Calculated properties

Formula	Case	Method	Remark	Result
NH<sub>3</sub>(ads) → NH<sub>2</sub>(ads) + H(ads) on Mo(110) at a (CH<sub>3</sub>)<sub>3</sub>CN precoverage of 1.7 nm⁻²	1.75 nm² cell	RPBE//rev-vdW-DF2	any barrier to entering the layer is left out	E<sub>TS</sub> − E(gas-phase reactant) 0.27 eV
surface reaction SiI<sub>3</sub>OC(CH<sub>3</sub>)(CHC(CH<sub>3</sub>)(O))(ads) → acac(ads) + SiI<sub>3</sub>(ads) on IrSi(011) with Si termination (lattice parameters b < a < c)	acac: acetylacetonate	optB88-vdW//rev-vdW-DF2	the same calculation in rev-vdW-DF2 missed its lab check; only an estimate, as no saddle converged; further bonds break past the saddle	E<sub>TS</sub> − E(gas-phase reactant) -1.81 eV
reaction Rh(acac)3* → Rh(acac)2* + acac* on Rh(111) precovered with 2.5 CH3 per nm²	1.57 nm² cell, acac: acetylacetonate	RPBE//rev-vdW-DF2	the layer rearranges into a higher form than its reference, and a lower one may exist; the search may have missed a lower arrangement of the layer; any barrier to entering the layer is left out; DFT didn't follow the whole path; the saddle is mainly another motion than the bond's breaking	E<sub>TS</sub> − E(gas-phase reactant) 2.84 eV
reaction SiBr4* → SiBr3* + Br* on Si-terminated ZrSi2(021) (axes c < a < b)	-	RPBE//rev-vdW-DF2	-	E<sub>TS</sub> − E(gas-phase reactant) 0.65 eV
the reaction SiCl3N(C(CH3)(NCH(CH3)2))(CH(CH3)2)* → iPr-amd* + SiCl3* on Si-terminated CoSi2(111)	iPr-amd: N,N'-diisopropylacetamidinate	rev-vdW-DF2	this method missed its lab check; a lower path, on which other bonds change too, may exist	E<sub>TS</sub> − E(gas-phase reactant) 1.82 eV
elementary step CH<sub>3</sub>CH<sub>2</sub>OH* → CH<sub>3</sub>CHOH* + H* on F-covered Ir(111) with 11.6 preadsorbed F atoms per nm²	1.03 nm² cell	r2SCAN+rVV10//rev-vdW-DF2	the same calculation in rev-vdW-DF2 missed its lab check on clean surfaces' barriers; any barrier to entering the layer is left out	E<sub>TS</sub> − E(gas-phase reactant) -1.83 eV
elementary step SiH(CH<sub>3</sub>)<sub>3</sub>* → Si(CH<sub>3</sub>)<sub>3</sub>* + H* on Si-covered Ru(0001) with 11.8 preadsorbed Si atoms per nm²	1.02 nm² cell	optB88-vdW//rev-vdW-DF2	the same calculation in rev-vdW-DF2 missed its lab check on clean surfaces' barriers; the surface itself rearranges; counts from the reactant's rearranged layer	E<sub>TS</sub> − E(gas-phase reactant) -0.24 eV
the reaction AlH3(N(CH3)3)* → AlH2(N(CH3)3)* + H* on Al/Sc-terminated Al3Sc(111) precovered with 10.3 Sc per nm²	1.16 nm² cell	RPBE//rev-vdW-DF2	the saddle has no imaginary mode on a rigid slab	E<sub>TS</sub> − E(gas-phase reactant) -1.78 eV
dissociation of SiCl<sub>3</sub>N(C(CH<sub>3</sub>)(NCH<sub>3</sub>))(CH<sub>3</sub>)* into Me-amd* and SiCl<sub>3</sub>* on the Ni-terminated δ-Ni<sub>2</sub>Si(100) surface (axes b < a < c)	Me-amd: N,N'-dimethylacetamidinate	optB88-vdW//rev-vdW-DF2	the same calculation in rev-vdW-DF2 missed its lab check; DFT didn't follow the whole path; further bonds break past the saddle	E<sub>TS</sub> − E(gas-phase reactant) -1.14 eV
SiH<sub>3</sub>Cl(ads) → SiH<sub>2</sub>Cl(ads) + H(ads) on tetragonal MoSi<sub>2</sub>(112) (Si termination, Si precoverage 16.9 nm⁻²)	1.24 nm² cell	r2SCAN+rVV10//rev-vdW-DF2	the same calculation in rev-vdW-DF2 missed its lab check on clean surfaces' barriers; the layer has a lower arrangement that the search missed; the surface itself rearranges; counts from the reactant's rearranged layer	E<sub>TS</sub> − E(gas-phase reactant) 0.05 eV; E<sub>TS</sub>(covered) − E<sub>TS</sub>(clean), both relative to the gas phase 0.04 eV
surface dissociation step SiH<sub>3</sub>I* + * → SiH<sub>2</sub>I* + H* on Si/Ti-terminated Ti<sub>5</sub>Si<sub>3</sub>(0001)	-	r2SCAN+rVV10//rev-vdW-DF2	the same calculation in rev-vdW-DF2 missed its lab check; run without spin, with rev-vdW-DF2's change with spin added; the program warned about an electronic state; the barrier may be too low, as DFT didn't follow the whole path; it probably has a faster way to split	E<sub>TS</sub> − E(gas-phase reactant) -2.60 eV
Al(CH<sub>3</sub>CH(CH<sub>2</sub>)CH<sub>3</sub>)2Cl* → Al(CH<sub>3</sub>CH(CH<sub>2</sub>)CH<sub>3</sub>)Cl* + CH<sub>3</sub>CH(CH<sub>2</sub>)CH<sub>3</sub>* on the Al/Rh-terminated RhAl(110) surface	-	r2SCAN+rVV10//rev-vdW-DF2	the same calculation in rev-vdW-DF2 missed its lab check	E<sub>TS</sub> − E(gas-phase reactant) -1.87 eV